## rhombohedral Mg2Sc3CrS8 (No. 166)
r2SCAN meta-GGA results
298 K rms displacement ⟨u_c²⟩^(1/2) of sulfur atoms: 0.088 angstrom
rms thermal displacement of S atoms normal to the c axis at 298 K: 0.093 angstrom

## Sr2Ni2ZrS5 (C2/m)
r2SCAN meta-GGA results
rms vibrational amplitude of Zr in the a direction at 298 K: 0.094 angstrom
rms displacement of Zr along the b axis at 298 K: 0.088 angstrom
298 K rms displacement ⟨u_c²⟩^(1/2) of zirconium atoms: 0.092 angstrom
rms vibrational amplitude of S in the a direction at 298 K: 0.093 angstrom
rms displacement of S along the b axis at 298 K: 0.089 angstrom
298 K rms displacement ⟨u_c²⟩^(1/2) of sulfur atoms: 0.091 angstrom

## orthorhombic CdCo(AsO4)(OH) (No. 62)
r2SCAN+U results
rms vibrational amplitude of O in the a direction at 298 K: 0.107 angstrom
rms displacement of O along the b axis at 298 K: 0.113 angstrom
298 K rms displacement ⟨u_c²⟩^(1/2) of oxygen atoms: 0.100 angstrom

## monoclinic Cs2SnS3 (No. 12)
r2SCAN+rVV10 results
rms vibrational amplitude of S in the a direction at 298 K: 0.194 angstrom
rms displacement of S along the b axis at 298 K: 0.182 angstrom
298 K rms displacement ⟨u_c²⟩^(1/2) of sulfur atoms: 0.167 angstrom

## RbScO2 (R-3m)
r2SCAN meta-GGA results
298 K rms displacement ⟨u_c²⟩^(1/2) of rubidium atoms: 0.098 angstrom
rms thermal displacement of Rb atoms normal to the c axis at 298 K: 0.089 angstrom
298 K rms displacement ⟨u_c²⟩^(1/2) of scandium atoms: 0.071 angstrom
rms thermal displacement of Sc atoms normal to the c axis at 298 K: 0.065 angstrom
298 K rms displacement ⟨u_c²⟩^(1/2) of oxygen atoms: 0.077 angstrom
rms thermal displacement of O atoms normal to the c axis at 298 K: 0.075 angstrom

## monoclinic Cs2SiSe4 (No. 12)
r2SCAN+rVV10 results
rms vibrational amplitude of Se in the a direction at 298 K: 0.141 angstrom
rms displacement of Se along the b axis at 298 K: 0.162 angstrom
298 K rms displacement ⟨u_c²⟩^(1/2) of selenium atoms: 0.145 angstrom

## orthorhombic NaGaH4 (No. 63)
r2SCAN meta-GGA results
rms vibrational amplitude of H in the a direction at 298 K: 0.265 angstrom
rms displacement of H along the b axis at 298 K: 0.221 angstrom
298 K rms displacement ⟨u_c²⟩^(1/2) of hydrogen atoms: 0.262 angstrom

## monoclinic EuTaO4 (No. 15)
r2SCAN meta-GGA results
rms vibrational amplitude of Eu in the a direction at 298 K: 0.063 angstrom
rms displacement of Eu along the b axis at 298 K: 0.064 angstrom
298 K rms displacement ⟨u_c²⟩^(1/2) of europium atoms: 0.065 angstrom
rms vibrational amplitude of Ta in the a direction at 298 K: 0.059 angstrom
rms displacement of Ta along the b axis at 298 K: 0.064 angstrom
298 K rms displacement ⟨u_c²⟩^(1/2) of tantalum atoms: 0.054 angstrom

## BaFe2(P2O7)2 (P-1)
r2SCAN+U results
rms vibrational amplitude of P in the a direction at 298 K: 0.072 angstrom
rms displacement of P along the b axis at 298 K: 0.069 angstrom
298 K rms displacement ⟨u_c²⟩^(1/2) of phosphorus atoms: 0.070 angstrom
rms vibrational amplitude of O in the a direction at 298 K: 0.094 angstrom
rms displacement of O along the b axis at 298 K: 0.092 angstrom
298 K rms displacement ⟨u_c²⟩^(1/2) of oxygen atoms: 0.091 angstrom

## NiS6F2 (C2/m)
r2SCAN+rVV10 results
rms vibrational amplitude of Ni in the a direction at 298 K: 0.112 angstrom
rms displacement of Ni along the b axis at 298 K: 0.124 angstrom
298 K rms displacement ⟨u_c²⟩^(1/2) of nickel atoms: 0.158 angstrom
rms vibrational amplitude of S in the a direction at 298 K: 0.123 angstrom
rms displacement of S along the b axis at 298 K: 0.133 angstrom
298 K rms displacement ⟨u_c²⟩^(1/2) of sulfur atoms: 0.151 angstrom

## NiVO3 (P-1)
r2SCAN+U results
rms vibrational amplitude of Ni in the a direction at 298 K: 0.062 angstrom
rms displacement of Ni along the b axis at 298 K: 0.065 angstrom
298 K rms displacement ⟨u_c²⟩^(1/2) of nickel atoms: 0.067 angstrom
rms vibrational amplitude of V in the a direction at 298 K: 0.059 angstrom
rms displacement of V along the b axis at 298 K: 0.059 angstrom
298 K rms displacement ⟨u_c²⟩^(1/2) of vanadium atoms: 0.060 angstrom

## tetragonal CaMg6NiO8 (No. 123)
r2SCAN+U results
298 K rms displacement ⟨u_c²⟩^(1/2) of calcium atoms: 0.061 angstrom
rms thermal displacement of Ca atoms normal to the c axis at 298 K: 0.055 angstrom
298 K rms displacement ⟨u_c²⟩^(1/2) of magnesium atoms: 0.065 angstrom
rms thermal displacement of Mg atoms normal to the c axis at 298 K: 0.070 angstrom
298 K rms displacement ⟨u_c²⟩^(1/2) of nickel atoms: 0.064 angstrom
rms thermal displacement of Ni atoms normal to the c axis at 298 K: 0.063 angstrom

## Mg2SnS4 (Pnma)
r2SCAN meta-GGA results
rms vibrational amplitude of Mg in the a direction at 298 K: 0.113 angstrom
rms displacement of Mg along the b axis at 298 K: 0.114 angstrom
298 K rms displacement ⟨u_c²⟩^(1/2) of magnesium atoms: 0.107 angstrom
rms vibrational amplitude of Sn in the a direction at 298 K: 0.099 angstrom
rms displacement of Sn along the b axis at 298 K: 0.099 angstrom
298 K rms displacement ⟨u_c²⟩^(1/2) of tin atoms: 0.079 angstrom

## trigonal Ge3Si2O(PO4)6 (No. 163)
r2SCAN meta-GGA results
298 K rms displacement ⟨u_c²⟩^(1/2) of germanium atoms: 0.066 angstrom
rms thermal displacement of Ge atoms normal to the c axis at 298 K: 0.065 angstrom
298 K rms displacement ⟨u_c²⟩^(1/2) of silicon atoms: 0.067 angstrom
rms thermal displacement of Si atoms normal to the c axis at 298 K: 0.064 angstrom
298 K rms displacement ⟨u_c²⟩^(1/2) of phosphorus atoms: 0.070 angstrom
rms thermal displacement of P atoms normal to the c axis at 298 K: 0.064 angstrom

## PbTi2O6 (C2/m)
r2SCAN meta-GGA results
rms vibrational amplitude of O in the a direction at 298 K: 0.082 angstrom
rms displacement of O along the b axis at 298 K: 0.085 angstrom
298 K rms displacement ⟨u_c²⟩^(1/2) of oxygen atoms: 0.084 angstrom

## hexagonal C6H6N9Na3O3 (No. 190)
r2SCAN+rVV10 results
298 K rms displacement ⟨u_c²⟩^(1/2) of nitrogen atoms: 0.157 angstrom
rms thermal displacement of N atoms normal to the c axis at 298 K: 0.113 angstrom
298 K rms displacement ⟨u_c²⟩^(1/2) of hydrogen atoms: 0.260 angstrom
rms thermal displacement of H atoms normal to the c axis at 298 K: 0.173 angstrom

## monoclinic C2H5N3OS (No. 14)
r2SCAN+rVV10 results
rms vibrational amplitude of S in the a direction at 298 K: 0.139 angstrom
rms displacement of S along the b axis at 298 K: 0.175 angstrom
298 K rms displacement ⟨u_c²⟩^(1/2) of sulfur atoms: 0.196 angstrom

## KCdAs (P4/nmm)
r2SCAN+rVV10 results
298 K rms displacement ⟨u_c²⟩^(1/2) of potassium atoms: 0.135 angstrom
rms thermal displacement of K atoms normal to the c axis at 298 K: 0.139 angstrom
298 K rms displacement ⟨u_c²⟩^(1/2) of cadmium atoms: 0.129 angstrom
rms thermal displacement of Cd atoms normal to the c axis at 298 K: 0.113 angstrom
298 K rms displacement ⟨u_c²⟩^(1/2) of arsenic atoms: 0.114 angstrom
rms thermal displacement of As atoms normal to the c axis at 298 K: 0.109 angstrom

## CrV2MoO6 (R3)
r2SCAN+U results
298 K rms displacement ⟨u_c²⟩^(1/2) of oxygen atoms: 0.072 angstrom
rms thermal displacement of O atoms normal to the c axis at 298 K: 0.067 angstrom

## tetragonal Cu2As (No. 129)
r2SCAN meta-GGA results
298 K rms displacement ⟨u_c²⟩^(1/2) of copper atoms: 0.104 angstrom
rms thermal displacement of Cu atoms normal to the c axis at 298 K: 0.123 angstrom
298 K rms displacement ⟨u_c²⟩^(1/2) of arsenic atoms: 0.084 angstrom
rms thermal displacement of As atoms normal to the c axis at 298 K: 0.100 angstrom

## Rb3K3SrI8 (R-3m)
r2SCAN+rVV10 results
298 K rms displacement ⟨u_c²⟩^(1/2) of rubidium atoms: 0.176 angstrom
rms thermal displacement of Rb atoms normal to the c axis at 298 K: 0.205 angstrom
298 K rms displacement ⟨u_c²⟩^(1/2) of potassium atoms: 0.209 angstrom
rms thermal displacement of K atoms normal to the c axis at 298 K: 0.189 angstrom
298 K rms displacement ⟨u_c²⟩^(1/2) of strontium atoms: 0.176 angstrom
rms thermal displacement of Sr atoms normal to the c axis at 298 K: 0.178 angstrom

## monoclinic CuTh2(PO4)3 (No. 15)
r2SCAN meta-GGA results
rms vibrational amplitude of Cu in the a direction at 298 K: 0.127 angstrom
rms displacement of Cu along the b axis at 298 K: 0.114 angstrom
298 K rms displacement ⟨u_c²⟩^(1/2) of copper atoms: 0.151 angstrom
rms vibrational amplitude of Th in the a direction at 298 K: 0.076 angstrom
rms displacement of Th along the b axis at 298 K: 0.066 angstrom
298 K rms displacement ⟨u_c²⟩^(1/2) of thorium atoms: 0.072 angstrom

## tetragonal MgIn2GeN4 (No. 121)
r2SCAN meta-GGA results
298 K rms displacement ⟨u_c²⟩^(1/2) of nitrogen atoms: 0.074 angstrom
rms thermal displacement of N atoms normal to the c axis at 298 K: 0.070 angstrom

## monoclinic KLaP2S6 (No. 14)
r2SCAN meta-GGA results
rms vibrational amplitude of P in the a direction at 298 K: 0.107 angstrom
rms displacement of P along the b axis at 298 K: 0.105 angstrom
298 K rms displacement ⟨u_c²⟩^(1/2) of phosphorus atoms: 0.099 angstrom
rms vibrational amplitude of S in the a direction at 298 K: 0.125 angstrom
rms displacement of S along the b axis at 298 K: 0.127 angstrom
298 K rms displacement ⟨u_c²⟩^(1/2) of sulfur atoms: 0.117 angstrom

## orthorhombic KAgCO3 (No. 73)
r2SCAN meta-GGA results
rms vibrational amplitude of C in the a direction at 298 K: 0.108 angstrom
rms displacement of C along the b axis at 298 K: 0.118 angstrom
298 K rms displacement ⟨u_c²⟩^(1/2) of carbon atoms: 0.100 angstrom
rms vibrational amplitude of O in the a direction at 298 K: 0.133 angstrom
rms displacement of O along the b axis at 298 K: 0.141 angstrom
298 K rms displacement ⟨u_c²⟩^(1/2) of oxygen atoms: 0.111 angstrom

## orthorhombic MgSiP2 (No. 33)
r2SCAN meta-GGA results
rms vibrational amplitude of Mg in the a direction at 298 K: 0.111 angstrom
rms displacement of Mg along the b axis at 298 K: 0.101 angstrom
298 K rms displacement ⟨u_c²⟩^(1/2) of magnesium atoms: 0.109 angstrom
rms vibrational amplitude of Si in the a direction at 298 K: 0.082 angstrom
rms displacement of Si along the b axis at 298 K: 0.083 angstrom
298 K rms displacement ⟨u_c²⟩^(1/2) of silicon atoms: 0.082 angstrom

## tetragonal Cu2MnSnTe4 (No. 121)
r2SCAN+rVV10 results
298 K rms displacement ⟨u_c²⟩^(1/2) of tellurium atoms: 0.114 angstrom
rms thermal displacement of Te atoms normal to the c axis at 298 K: 0.116 angstrom

## rhombohedral ordered Cs0.5Na0.5GaH4 (No. 148)
r2SCAN meta-GGA results
298 K rms displacement ⟨u_c²⟩^(1/2) of hydrogen atoms: 0.275 angstrom
rms thermal displacement of H atoms normal to the c axis at 298 K: 0.266 angstrom

## orthorhombic RbNd2CuS4 (No. 63)
r2SCAN meta-GGA results
rms vibrational amplitude of Cu in the a direction at 298 K: 0.134 angstrom
rms displacement of Cu along the b axis at 298 K: 0.120 angstrom
298 K rms displacement ⟨u_c²⟩^(1/2) of copper atoms: 0.105 angstrom
rms vibrational amplitude of S in the a direction at 298 K: 0.090 angstrom
rms displacement of S along the b axis at 298 K: 0.097 angstrom
298 K rms displacement ⟨u_c²⟩^(1/2) of sulfur atoms: 0.103 angstrom

## monoclinic SrGa2O4 (No. 14)
r2SCAN meta-GGA results
rms vibrational amplitude of Sr in the a direction at 298 K: 0.093 angstrom
rms displacement of Sr along the b axis at 298 K: 0.092 angstrom
298 K rms displacement ⟨u_c²⟩^(1/2) of strontium atoms: 0.084 angstrom
rms vibrational amplitude of Ga in the a direction at 298 K: 0.087 angstrom
rms displacement of Ga along the b axis at 298 K: 0.074 angstrom
298 K rms displacement ⟨u_c²⟩^(1/2) of gallium atoms: 0.081 angstrom

## BaCu2Te2 (Pnma)
r2SCAN+rVV10 results
rms vibrational amplitude of Ba in the a direction at 298 K: 0.118 angstrom
rms displacement of Ba along the b axis at 298 K: 0.100 angstrom
298 K rms displacement ⟨u_c²⟩^(1/2) of barium atoms: 0.101 angstrom
rms vibrational amplitude of Cu in the a direction at 298 K: 0.144 angstrom
rms displacement of Cu along the b axis at 298 K: 0.143 angstrom
298 K rms displacement ⟨u_c²⟩^(1/2) of copper atoms: 0.133 angstrom

## orthorhombic Mn2Fe3Al3 (No. 71)
r2SCAN meta-GGA results
rms vibrational amplitude of Al in the a direction at 298 K: 0.074 angstrom
rms displacement of Al along the b axis at 298 K: 0.079 angstrom
298 K rms displacement ⟨u_c²⟩^(1/2) of aluminum atoms: 0.073 angstrom